DFT results

At the r²SCAN level, an O atom (neighbours Ga at 1.83 Å (which has 4 O), Zn at 1.90 Å (4 O), Zn at 1.92 Å (5 O); 2.51 Å from the defect) at interstitial H (charge 0; as H on metal; nearest metals Zn at 1.8 Å, Zn at 1.8 Å, Zn at 2.5 Å, Zn at 2.6 Å and Ga at 2.8 Å) in low-density amorphous InGaZnO$_{4}$ (5.53 g/cm³) (remark: a learned potential made the glass; the structure isn't a minimum in HSE06; this form is never the stable one in HSE06) shows an isotropic ¹⁷O hyperfine coupling of -15.4 MHz, a principal ¹⁷O hyperfine value (smallest in size) of -2.9 MHz, a principal ¹⁷O hyperfine value (middle in size) of -3.2 MHz and a principal ¹⁷O hyperfine value (largest in size) of -40.1 MHz.